First-principles data

The (001) facet of MoRu6Al5 (Immm) (12.7 Å slab) was studied in DFT-PBEsol, where its workfunction equals 4.75 eV.
Within DFT (LDA), C15 NbCo2 (Fd-3m) is found to have an electronic density of states near the Fermi level (within about 0.4 eV) of 1.545 states/eV per atom.
Within hybrid DFT (HSE06), AlB3PSbAs2 (Cm) (remark: doubtful: it includes the strain energy of another functional's geometry) is found to have an enthalpy of mixing ΔH_mix from the Pm end members AlB3PAs3 and AlB3PSb3 of -8.613 meV atom⁻¹.
Within DFT (LDA), a neutral In vacancy in Co3In2O8 (C2/m) (26-atom cell) is found to have an electronic density of states near the Fermi level (within about 0.4 eV) of 0.646 states/eV per atom, a spin polarization near the Fermi level of -38.03 %, a total spin magnetic moment of the cell of 4.657 Bohr magnetons and a largest atomic spin magnetic moment of 0.625 Bohr magnetons.
The point defect Ge_Al (site 5 of 5) in Ag3Al5 (P4mm) (substituted fraction x = 1/20) was studied in MACE-MPA-0 (machine-learned potential), where its energy of substitution equals 0.37 eV.
UPtGa (P-62m) was studied in DFT (r2SCAN), where its formation enthalpy equals -0.85 eV atom⁻¹.
Within AM05, the point defect Li_Sn in α-Sn (substituted fraction x = 1/32) is found to have an electronic density of states near the Fermi level (within about 0.4 eV) of 0.288 states/eV per atom.
A neutral Te-on-Ir antisite in La7Ir2Te2 (Imm2) (33-atom cell) was studied in vdW-DF-C09, where its electronic density of states near the Fermi level (within about 0.4 eV) equals 1.039 states/eV per atom.
Within hybrid DFT (HSE06), the neutral point defect Co_Y in Y2Co2Zn (P4/mbm) (supercell of 30 atoms) is found to have an electronic density of states near the Fermi level (within about 0.4 eV) of 0.502 states/eV per atom, a spin polarization near the Fermi level of -14.88 %, a total spin magnetic moment of the cell of 14.92 Bohr magnetons and a largest atomic spin magnetic moment of 2.149 Bohr magnetons.
An atomically thin sheet of GaGeSe (R-3m) (layer count 2) was studied in HSE06+D3, where its EA equals 4.12 eV.
Within DFT (LDA), an atomically thin sheet of CrSeBr (Pmmn) (layer count 2) is found to have an energy of cleavage of 0.16 J/m2.
A neutral Ge interstitial in Nb5Ge3 (P63/mcm) (32-atom cell) was studied in hybrid DFT (HSE06), where its electronic density of states near the Fermi level (within about 0.4 eV) equals 0.447 states/eV per atom.
BeHgZn2S4 (R3m) was studied in DFT-PBEsol, where its lowest optical-branch frequency at the BZ center (negative for an imaginary mode) equals 27.64 cm⁻¹.
Within r2SCAN+D3(BJ), the (100) facet of ScSbTe (I4/mmm) (4.1 Å slab) is found to have a surface energy σ of 0.44 J/m2.
Within PBEsol+DMFT, MoP2 (Cmc21) is found to have a max. long-lived d moment (PM state) of 0.093 Bohr magnetons and a largest unscreened (instantaneous) d-shell local moment of 1.705 Bohr magnetons.
Within r2SCAN+SOC, the point defect Ge_Sb in Ti2PSb (P63/mmc) (substituted fraction x = 1/8) is found to have an energy of substitution of 0.48 eV.